Calculated properties

- Mg2Pb2SSe3 in P3m1, trigonal: SCAN volume 31 Å3/atom